First-principles data

(110)-oriented SrRhAuGa2 surface (space group P4/nmm, tetragonal), 4.4 Å thick; hybrid DFT (HSE06) (remark: doubtful: it includes the strain energy of another functional's geometry); surface energy: 1.05 J/m2